* tetragonal SrCaZrRuO6 (#82): PBE (remark: doubtful: it includes the strain energy of another functional's geometry) mixing energy relative to Sr2ZrRuO6 and Ca2ZrRuO6 in the I4/m structure 4.807 meV atom⁻¹